Calculations on Sr₂MnNbO₆ (space group #87) with r2SCAN+U yield a magnetic moment of 0.00 μB per atom.